Calculated properties

Crystal	Case	Method	Remark	Packing density with the lowest energy per molecule among 3.94, 4.51 and 5.26 [molecules/nm²]
bare Cu(100)	ordered monolayer of the phosphonic acid C6H7O3P (R-PO(OH)2 → RPO3H* + ½ H2, R = phenyl)	BEEF-vdW on rev-vdW-DF2 geometries	this kind of calculation missed its lab check; at one density or more, a proton has passed between the heads, so the equation gives their average form	3.94